Calculated properties

Formula; System; Method; Remark; Result
Mg-doped InP (F-43m, 3.1×10²⁰ cm⁻³, 1.56% of In sites substituted); host at its undoped r2SCAN+rVV10 lattice constants, with regularly spaced neutral dopants; r2SCAN; not checked against measurements; change in the Fermi level's distance below the VBM on including SOC (rigid bands of the undoped host holding as many holes) 0.025 eV
Si3Ge (P-4m2) containing 1.5×10²¹ As atoms/cm³ in place of 12.5% of the Ge atoms; ordered alloy, periodically repeated neutral dopants, lattice constants fixed at the undoped r2SCAN values; r2SCAN; not checked against measurements; Δ_SOC(EF − EC) for the undoped host with rigid bands at the same electron concentration n 0.000 eV
ZnO (space group P6_3mc) doped with 8.8×10²⁰ cm⁻³ of Nb replacing 2.08% of the Zn atoms; periodic array of neutral dopants, at the undoped r2SCAN lattice, site symmetry m; r2SCAN; "not checked against measurements; another form is close in energy, and other methods may prefer it"; Δ_SOC(EF − EC) for the undoped host with rigid bands at the same electron concentration n 0.000 eV
β-Ga2O3 (C2/m) with 2.78% I occupancy of the O sublattice (N_I = 1.6×10²¹ cm⁻³); periodic array of neutral dopants, site beside 3 Ga (1 of them tetrahedral), at the undoped r2SCAN lattice; r2SCAN; "not checked against measurements; forms that distort the whole host were lower"; Δ_SOC(EF − EC) for the undoped host with rigid bands at the same electron concentration n 0.000 eV